compound & symmetry & case & theory & remark & ΔE$_{f}$ [eV] \\
\hline
trigonal CdHg$_{2}$Zn$_{3}$S$_{6}$ & P3m1 & neutral interstitial Cd, 48-atom supercell, referenced to the pure elements & DFT-PBEsol & - & 1.0 \\
orthorhombic La$_{5}$Si$_{2}$Te & Fmmm & neutral Si on the Te site, 32-atom supercell, referenced to the pure elements & PET-OMat-S (machine-learned potential) & - & 1.4 \\
tetragonal Zr$_{2}$RuGe$_{2}$ & P4/mbm & neutral H interstitial, 30-atom supercell, referenced to the pure elements & r2SCAN+rVV10+SOC & doubtful: it includes the strain energy of another functional's geometry & -0.8 \\
tetragonal Sc$_{4}$PdAg$_{3}$ & P4/mmm & neutral Sc vacancy defect (8-fold site), 32-atom supercell, referenced to the pure elements & DFT (r2SCAN) & - & 2.0 \\
tetragonal Cu$_{2}$MoSe$_{4}$ & I$\bar{4}$2m & neutral Mo vacancy defect, 35-atom supercell, referenced to the pure elements & hybrid DFT (HSE06) & doubtful: it includes the strain energy of another functional's geometry & 3.6 \\
monoclinic Pb$_{5}$S$_{2}$Se$_{3}$ & C2/m & neutral Cu interstitial, 30-atom supercell, referenced to the pure elements & hybrid DFT (HSE06) & doubtful: it includes the strain energy of another functional's geometry & 1.3 \\
Nb4Mo5 & P-3m1 & neutral Mo vacancy (next to 1 Mo and 7 Nb), 36-atom cell, Nb-rich & r2SCAN+SOC & doubtful: it includes the strain energy of another functional's geometry & 3.0 \\
tetragonal La$_{2}$RhAgBi$_{4}$ & P$\bar{4}$m2 & neutral Bi vacancy defect (site 1 of 3), 32-atom supercell, referenced to the pure elements & PET-MAD-S 1.6 (machine-learned potential) & doubtful: the cell's symmetry or starting geometry may have kept it from a lower structure & 1.1 \\